First-principles data

According to PET-MAD-S 1.6 (machine-learned potential), tetragonal ZnCuPd2 in P4mm (remark: doubtful: it relaxed to a cell whose proportions differ from the given one's by over 8%) has a c11 of 126.5 GPa, a c12 of 137.9 GPa, a c13 of 136.8 GPa, a c33 of 174.8 GPa and a c44 of 74.17 GPa.

At the evGW0@r2SCAN level, orthorhombic CdSr2S3 in Immm shows a calculated minimum direct band gap of 3.552 eV.